First-principles data

compound	system	functional	Hirshfeld spin population on each O atom	Hirshfeld spin population on each Cl atom	Hirshfeld spin population on the trimethylamine ligand
gaseous MoO2Cl2(NMe3)⁻	doublet, anion of: dichlorodioxo(trimethylamine)molybdenum	ωB97X-D3(BJ)	0.06	0.05	0.03